First-principles data

Q: What does r2SCAN+rVV10 give for BiFeO3 (Pcca)?
A: The calculated band gap is 2.2 eV.